Calculated properties

r²SCAN on HSE06 geometries run on periclase (MgO), Tc-on-Mg substitution (Tc_Mg), charge +3, spin 1, about D4h symmetry, nucleus: Mg with 6 O at 2.03 to 2.18 Å, 3.06 Å from the atom with the most spin, mean of 8 alike (remark: the isotropic part lacks core polarization) finished: A_iso(²⁵Mg) = -1.15 MHz, b(²⁵Mg) = (A∥ − a)/2 = -0.21 MHz